Within PBE0, CuAgV2O6 (space group R3) (remark: doubtful: it relaxed to a cell whose proportions differ from the given one's by over 8%) is found to have a B_0 of 51 GPa.